Computed values

wurtzite AlN (No. 186), Hf_Al–V_N complex, charge +1, spin 1/2, about Cs symmetry, nucleus: N with 4 Al at 1.88 to 1.91 Å, 3.57 Å from the atom with the most spin, mean of 2 alike
functional: HSE06 hybrid DFT
smallest-magnitude principal value of the ¹⁴N hyperfine tensor: 4.93 MHz
intermediate-magnitude principal value of the ¹⁴N hyperfine tensor: 5.00 MHz
principal ¹⁴N hyperfine coupling constant of largest magnitude: 7.23 MHz
core-polarization correction to the ¹⁴N Fermi-contact hyperfine coupling: -0.54 MHz

wurtzite GaN, Mn_Ga–V_Ga complex, charge -3, spin 2, about Cs symmetry, nucleus: N with 1 Mn at 1.83 Å and 2 Ga at 1.87 Å, 1.83 Å from the atom with the most spin
functional: HSE06 hybrid DFT
remark: may be spin-contaminated
smallest-magnitude principal value of the ¹⁴N hyperfine tensor: 2.91 MHz
intermediate-magnitude principal value of the ¹⁴N hyperfine tensor: 4.50 MHz
principal ¹⁴N hyperfine coupling constant of largest magnitude: -10.1 MHz
core-polarization correction to the ¹⁴N Fermi-contact hyperfine coupling: 3.75 MHz

hexagonal BN, O_N–V_B complex, at the measured lattice, charge -1, spin 1/2, about C2v symmetry, nucleus: N with 3 B at 1.44 to 1.49 Å, 2.47 Å from the atom with the most spin, mean of 2 alike
functional: HSE06 hybrid DFT
smallest-magnitude principal value of the ¹⁴N hyperfine tensor: 6.98 MHz
intermediate-magnitude principal value of the ¹⁴N hyperfine tensor: 6.99 MHz
principal ¹⁴N hyperfine coupling constant of largest magnitude: 10.9 MHz
core-polarization correction to the ¹⁴N Fermi-contact hyperfine coupling: -1.05 MHz

sinoite (Si2N2O), Al_Si–P_Si complex, charge -1, spin 1/2, about C1 symmetry, nucleus: N with 1 P at 1.71 Å and 2 Si at 1.73 to 1.74 Å, 1.71 Å from the atom with the most spin
functional: HSE06 hybrid DFT
remark: this charge is never the stable one
smallest-magnitude principal value of the ¹⁴N hyperfine tensor: 13.2 MHz
intermediate-magnitude principal value of the ¹⁴N hyperfine tensor: 13.4 MHz
principal ¹⁴N hyperfine coupling constant of largest magnitude: 17.6 MHz
core-polarization correction to the ¹⁴N Fermi-contact hyperfine coupling: -0.84 MHz

β-Si3N4, Ir_i, charge -2, spin 1/2, about C3h symmetry, nucleus: N with 3 Si at 1.71 to 1.78 Å, 2.98 Å from the atom with the most spin, mean of 6 alike
functional: HSE06 hybrid DFT
remark: this charge is never the stable one
smallest-magnitude principal value of the ¹⁴N hyperfine tensor: 4.70 MHz
intermediate-magnitude principal value of the ¹⁴N hyperfine tensor: 4.73 MHz
principal ¹⁴N hyperfine coupling constant of largest magnitude: 9.93 MHz
core-polarization correction to the ¹⁴N Fermi-contact hyperfine coupling: -1.58 MHz